Simulation summary

Ga2BiPO8 [Cmmm]; DFT-r2SCAN; calculated band gap 0.18 eV
tetragonal ZrTe4 [No. 124]; DFT (LDA); calculated band gap 0.00 eV
hexagonal TiAuZn4 [No. 191], on the lattice of ZrAuZn4; r²SCAN+SOC; calculated band gap 0.00 eV
cubic MgScIrGe [No. 216]; DFT-r2SCAN; calculated band gap 0.62 eV
orthorhombic Zn2HgSTe2 [No. 44], on the lattice of Cd2HgSTe2; GW (G₀W₀@HSE06); calculated band gap 0.97 eV
monoclinic GaAl3P3As [No. 6]; DFT (LDA); calculated band gap 1.29 eV
CsKBe2Br6 [Cm]; PBEsol+D3(BJ); calculated band gap 4.50 eV
Ga3PO7 [R3m], on the lattice of Al3PO7; DFT-PBEsol; calculated band gap 4.20 eV
InPdF3 [Pm-3m]; DFT-HSE06; calculated band gap 0.00 eV
cubic Cs2RbAsF6 [No. 225]; DFT (LDA); calculated band gap 4.34 eV
rhombohedral Al4C3 [R-3m], +3% uniaxial strain along [11-20]; TASK; calculated band gap 1.62 eV [experimental value: unstrained Al4C3 (R-3m): band gap = 2.0 eV (approximate value)]
rhombohedral MgCaO2 [No. 166], -2.4% biaxial strain in the (0001) plane, other dimensions held; r²SCAN+D3(BJ); calculated band gap 4.92 eV
tetragonal SrAg5Zn [No. 119]; DFT-HSE06; calculated band gap 0.00 eV
orthorhombic La2CdPbO4Br2 [No. 38]; rSCAN; calculated band gap 2.46 eV
trigonal Zr2CN4 [No. 164]; vdW-DF; calculated band gap 1.97 eV
KNaTeBr4Cl2 [C2]; DFT-HSE06; calculated band gap 3.34 eV